First-principles data

- amorphous Si74N17O9 (at.%, 2.383 g/cm3): r2SCAN+rVV10 (remark: a learned potential made the glass) mean Born charge of N -3.22 e, mean Born charge of O -2.35 e, mean Born charge of Si 1.03 e
- amorphous Al76Hf17Si7 oxynitride with 8% N: r2SCAN+rVV10 (remark: a learned potential made the glass) mean Born charge of Al 2.84 e, mean Born charge of Hf 4.52 e, mean Born charge of N -2.29 e, mean Born charge of O -2.00 e, mean Born charge of Si 3.22 e
- amorphous (SiO2)0.7(GeO2)0.3: r2SCAN+rVV10 (remark: a learned potential made the glass; the cells have voids) mean Born charge of Ge 3.19 e, mean Born charge of O -1.62 e, mean Born charge of Si 3.25 e
- amorphous Ge25Sb17Te14Se44 (at.%): r2SCAN+rVV10 (remark: a learned potential made the glass) mean Born charge of Ge 2.29 e, mean Born charge of Sb 2.65 e, mean Born charge of Se -1.87 e, mean Born charge of Te -1.46 e
- amorphous (HfO2)0.615(SrO)0.359(Sc2O3)0.026: r2SCAN+rVV10 (remark: a learned potential made the glass) mean Born charge of Hf 4.61 e, mean Born charge of O -2.37 e, mean Born charge of Sc 3.58 e, mean Born charge of Sr 2.56 e
- amorphous Ge16Te50S34 (at.%): r2SCAN+rVV10 (remark: a learned potential made the glass; the alloy has partly unmixed) mean Born charge of Ge 2.88 e, mean Born charge of S -1.62 e, mean Born charge of Te 0.17 e
- amorphous (SnO2)0.52(ZnO)0.324(Ga2O3)0.11(In2O3)0.046: r2SCAN+rVV10 (remark: a learned potential made the glass) mean Born charge of Ga 3.02 e, mean Born charge of In 3.32 e, mean Born charge of O -2.06 e, mean Born charge of Sn 4.01 e, mean Born charge of Zn 2.20 e
- amorphous Ge28Si36Se36 (at.%): r2SCAN+rVV10 (remark: a learned potential made the glass) mean Born charge of Ge 0.63 e, mean Born charge of Se -1.60 e, mean Born charge of Si 1.11 e
- amorphous Al65Si35 oxynitride with 20% N: r2SCAN+rVV10 (remark: a learned potential made the glass) mean Born charge of Al 2.80 e, mean Born charge of N -2.17 e, mean Born charge of O -1.85 e, mean Born charge of Si 3.16 e
- amorphous Ge28As29Te23Se20 (at.%): r2SCAN+rVV10 (remark: a learned potential made the glass) mean Born charge of As 0.18 e, mean Born charge of Ge 1.97 e, mean Born charge of Se -1.71 e, mean Born charge of Te -1.13 e
- amorphous Ge13Sb5Se82 (at.%): r2SCAN+rVV10 (remark: a learned potential made the glass) mean Born charge of Ge 2.34 e, mean Born charge of Sb 2.52 e, mean Born charge of Se -0.52 e
- amorphous Ge26Se43Te31: r2SCAN+rVV10 (remark: a learned potential made the glass) mean Born charge of Ge 2.38 e, mean Born charge of Se -1.34 e, mean Born charge of Te -0.14 e
- amorphous Ge33.33Se66.67 (at.%): r2SCAN+rVV10 (remark: a learned potential made the glass) mean Born charge of Ge 2.36 e, mean Born charge of Se -1.18 e
- amorphous (Al2O3)0.76(Ta2O5)0.24: r2SCAN+rVV10 (remark: a learned potential made the glass) mean Born charge of Al 2.94 e, mean Born charge of O -1.99 e, mean Born charge of Ta 5.18 e
- amorphous (SiO2)0.89(BaO)0.11: r2SCAN+rVV10 (remark: a learned potential made the glass) mean Born charge of Ba 2.56 e, mean Born charge of O -1.65 e, mean Born charge of Si 3.18 e
- amorphous (SiO2)0.659(B2O3)0.22(ZnO)0.122: r2SCAN+rVV10 (remark: a learned potential made the glass; the cells have voids) mean Born charge of B 2.25 e, mean Born charge of O -1.61 e, mean Born charge of Si 3.24 e, mean Born charge of Zn 1.96 e
- amorphous (ZnO)0.7(SnO2)0.3: r2SCAN+rVV10 (remark: a learned potential made the glass) mean Born charge of O -2.07 e, mean Born charge of Sn 3.96 e, mean Born charge of Zn 2.15 e
- amorphous (SiO2)0.857(La2O3)0.143: r2SCAN+rVV10 (remark: a learned potential made the glass) mean Born charge of La 3.87 e, mean Born charge of O -1.82 e, mean Born charge of Si 3.27 e
- amorphous Ga19Ge47Se34 (at.%): r2SCAN+rVV10 (remark: a learned potential made the glass) mean Born charge of Ga 2.44 e, mean Born charge of Ge 0.65 e, mean Born charge of Se -2.16 e
- amorphous Ge40Te43S17 (at.%): r2SCAN+rVV10 (remark: a learned potential made the glass) mean Born charge of Ge 2.22 e, mean Born charge of S -2.15 e, mean Born charge of Te -1.21 e
- amorphous Hf57La43 oxide: r2SCAN+rVV10 (remark: a learned potential made the glass) mean Born charge of Hf 4.81 e, mean Born charge of La 4.22 e, mean Born charge of O -2.55 e
- amorphous Al25Y15O60 (at.%): r2SCAN+rVV10 (remark: a learned potential made the glass) mean Born charge of Al 2.71 e, mean Born charge of O -2.02 e, mean Born charge of Y 3.61 e
- amorphous Hf57W38La5 oxide: r2SCAN+rVV10 (remark: a learned potential made the glass) mean Born charge of Hf 5.11 e, mean Born charge of La 4.61 e, mean Born charge of O -2.22 e, mean Born charge of W 5.39 e
- amorphous Si10Al7Te83 oxide: r2SCAN+rVV10 (remark: a learned potential made the glass) mean Born charge of Al 3.16 e, mean Born charge of O -2.14 e, mean Born charge of Si 3.78 e, mean Born charge of Te 4.34 e